Simulation summary

With rev-vdW-DF2, we obtain for the dissociation of adsorbed SiF3 into adsorbed SiF2 and F on Mo(110) (remark: this method missed its lab check) an Ea from the adsorbed reactant of 0.57 eV.

With r2SCAN+rVV10, we obtain for wurtzite-structure Al0.75Sc0.25N with 8.33% of its cation sites occupied by Ga ((0001) film at +1% biaxial strain, one quasi-random Al32Sc12Ga4N48 cell, single domain) (remark: not checked against measurements) an e33 piezoelectric coefficient of 2.42 C m⁻², an e31 piezoelectric coefficient of -0.66 C m⁻², an e15 piezoelectric coefficient of -0.21 C m⁻² and a piezoelectric modulus e31,f of a laterally clamped film of -1.98 C m⁻².

Calculations on a surface O atom (bonded to 2 H and 2 La; donating an H bond to O, donating an H bond to S; 0.1 Å above the adsorbate-free surface's top heavy atom) beside reacted EtSH (split into C2H5S (on La) and H (on O)) on hydroxylated hexagonal La2O3(0001), with 10.0 OH per nm² (coverage 0.83 per nm²) with PBEsol ΔSCF on r2SCAN+rVV10 geometries (remark: its lab check passed, but had no case like this; one of several forms of this termination; the surface is metastable, as it has a lower form; the substrate's O line converged slowly; other products may be lower; a little less sure, as it converged slowly) yield a ΔBE(O 1s) vs. the substrate peak of 3.57 eV.

With HSE06 on r2SCAN geometries, we obtain for an In atom (neighbours O at 2.03, 2.04, 2.15 and 2.17 Å; nearest metal In at 3.07 Å; 2.57 Å from the defect) at an O vacancy (charge +1; the missing O was bonded to 2 In and 1 Zn; nearest metals In at 1.6 Å, Zn at 2.1 Å, In at 2.5 Å, In at 2.6 Å and Zn at 2.7 Å) in indium zinc oxide (amorphous, 5 In per 1 Zn) (remark: not checked against measurements; a learned potential made the glass; it may ionize in a larger cell; this method's Ga and In couplings were 30 to 70% too small in two measured radicals; the isotropic part lacks core polarization; this form is never the stable one in HSE06) an isotropic hyperfine constant A_iso of ¹¹⁵In of 386 MHz, a ¹¹⁵In hyperfine interaction along the principal axis of weakest coupling of 367 MHz, a principal value of A(¹¹⁵In) with the second-largest magnitude of 373 MHz and a principal value of A(¹¹⁵In) with the largest magnitude of 417 MHz.